Calculated properties

[r2SCAN on r2SCAN+rVV10 geometries] hydroxylated monoclinic ZrO2(001) surface (7.5 bridging OH/nm²), reacted SiMe3Cl (split into C3H9Si (on O) and Cl (on Zr)), coverage = 0.93/nm2 (remark: other products may be lower): shift of the vacuum level by the adsorbate (relative to the adsorbate-free surface) = -0.06 eV
[r2SCAN] a-In–Ga–Zn–O with cation ratio In:Ga:Zn = 1:4:1, Zn atom (bonded to 4 O; 3.64 Å from the defect) at an O vacancy holding one H (charge +1; as H on metal; the missing O was bonded to 1 In, 1 Ga and 1 Zn; nearest metals Ga at 2.1 Å, Zn at 2.1 Å, In at 2.7 Å, Ga at 2.7 Å and Zn at 3.1 Å) (remark: not checked against measurements; a learned potential made the glass; without the cell's charged background, about 0.2 eV higher per unit of positive charge; with the core hole its sign may differ): initial-state Zn 1s binding-energy shift (relative to its element's mean in the defect-free film) = 0.02 eV, initial-state Zn 1s binding-energy shift (relative to the same atom without the defect) = 0.08 eV